Formula	Space group	Functional	Bulk modulus B0 [GPa]
Fe3Co2PtNi2	Fmmm	PET-OMat-S (machine-learned potential)	185